Simulation summary

Within r2SCAN, the Al-decorated (10-13)[1-210] symmetric tilt grain boundary in hcp Ru (substituting for Ru, 2.25 solute atoms per nm²) is found to have a shortest Al–Ru interatomic distance of 2.51 Å, a Bader partial charge on the Al solute of 2.02 e and a Δδ_n (normal expansion, relative to clean GB) of 0.00 Å.

Within r2SCAN, the Al-decorated Σ9 [1-10] (221) symmetrical tilt GB in CsCl-type RuAl (Al on Ru sites) (3.75 solute atoms per nm²) is found to have a shortest Al–Ru interatomic distance of 2.46 Å, a smallest distance between two Al atoms of 2.56 Å, a Bader partial charge on the Al solute of 1.40 e and a Δδ_n (normal expansion, relative to clean GB) of 0.15 Å.